First-principles data

DFT-r2SCAN predicts that CeZr₃C₂N₂ (space group P6₃mc) (remark: the magnetic order is undecided) has a maximum on-site magnetic moment of 0.29 μ_B, a μ_0M of 0.03 T, a magnitude of the spin polarization at the Fermi level of 45 % and an energy gain of the FM state over the most stable alternative spin configuration of 1 meV per magnetic atom. r2SCAN0 predicts that Sr₁₆AuZr₇O₃₂ (space group P-1) (remark: the magnetic order is undecided) has a maximum on-site magnetic moment of 0.42 μ_B and a μ_0M of 0.01 T. DFT-r2SCAN predicts that FeNi₄N (space group Cmmm) (remark: the magnetic order is undecided) has a maximum on-site magnetic moment of 3.29 μ_B, a μ_0M of 0.00 T, a magnitude of the spin polarization at the Fermi level of 0.00 % and an energy gain of the FM state over the most stable alternative spin configuration of -3 meV per magnetic atom. DFT-r2SCAN gives Mn₄Fe₃CuAs₄ (space group P-42m) a maximum on-site magnetic moment of 3.85 μ_B, a μ_0M of 0.54 T, a magnitude of the spin polarization at the Fermi level of 46 % and an energy gain of the FM state over the most stable alternative spin configuration of -124 meV per magnetic atom. DFT-r2SCAN predicts that La₃AsN (space group Pnma) (remark: the magnetic order is undecided) has a maximum on-site magnetic moment of 0.19 μ_B, a μ_0M of 0.10 T and a magnitude of the spin polarization at the Fermi level of 17 %. DFT-r2SCAN gives Mn2Ti7N9 (space group Fm-3m) (remark: the magnetic order is undecided) a maximum on-site magnetic moment of 3.60 μ_B, a μ_0M of 0.00 T, a magnitude of the spin polarization at the Fermi level of 0.00 % and an energy gain of the FM state over the most stable alternative spin configuration of -19 meV per magnetic atom. DFT-r2SCAN predicts that Pb₄Ir₃WO₁₄ (space group R-3m) has a maximum on-site magnetic moment of 0.18 μ_B, a μ_0M of 0.06 T, a magnitude of the spin polarization at the Fermi level of 8 % and an energy gain of the FM state over the most stable alternative spin configuration of 5 meV per magnetic atom. DFT-r2SCAN gives Ti3Ni2Zn (space group Fd-3m) (remark: the magnetic order is undecided) a maximum on-site magnetic moment of 0.17 μ_B, a μ_0M of 0.12 T, a magnitude of the spin polarization at the Fermi level of 57 % and an energy gain of the FM state over the most stable alternative spin configuration of 4 meV per magnetic atom. DFT-r2SCAN gives EuSn₂₂WO₄₈ (space group Cmm2) (remark: the magnetic order is undecided) a maximum on-site magnetic moment of 6.16 μ_B, a μ_0M of 0.00 T, a magnitude of the spin polarization at the Fermi level of 0.00 % and an energy gain of the FM state over the most stable alternative spin configuration of -1 meV per magnetic atom. DFT-r2SCAN gives Zr25Pd27Sn26 (space group R3) (remark: the magnetic order is undecided) a maximum on-site magnetic moment of 0.21 μ_B, a μ_0M of 0.00 T, a magnitude of the spin polarization at the Fermi level of 0.00 % and an energy gain of the FM state over the most stable alternative spin configuration of -7.4 meV per magnetic atom. DFT-r2SCAN gives Cu₁₆Ta₃Nb₁₂WO₄₈ (space group C2) a maximum on-site magnetic moment of 0.04 μ_B and a magnitude of the spin polarization at the Fermi level of 97 %. DFT-r2SCAN gives W7Mn2Pt3 (space group P4/mmm) a maximum on-site magnetic moment of 3.96 μ_B, a μ_0M of 0.00 T, a magnitude of the spin polarization at the Fermi level of 0.00 % and an energy gain of the FM state over the most stable alternative spin configuration of -62 meV per magnetic atom. DFT-r2SCAN gives LiCoV₄O₈ (space group R-3m) a maximum on-site magnetic moment of 2.36 μ_B, a μ_0M of 0.33 T, a magnitude of the spin polarization at the Fermi level of 100 % and an energy gain of the FM state over the most stable alternative spin configuration of -57 meV per magnetic atom. r2SCAN+U predicts that CrNbO4 (space group Cmmm) has a maximum on-site magnetic moment of 2.44 μ_B, a μ_0M of 0.00 T and an energy gain of the FM state over the most stable alternative spin configuration of -7.6 meV per magnetic atom. DFT-r2SCAN predicts that CeMnSi (space group P4/nmm) has a maximum on-site magnetic moment of 3.60 μ_B, a μ_0M of 0.00 T and a magnitude of the spin polarization at the Fermi level of 0.00 %. DFT-r2SCAN gives Ba₆MgNi₂W₃O₁₈ (space group I4/mmm) a maximum on-site magnetic moment of 1.68 μ_B, a μ_0M of 0.00 T and an energy gain of the FM state over the most stable alternative spin configuration of -17 meV per magnetic atom.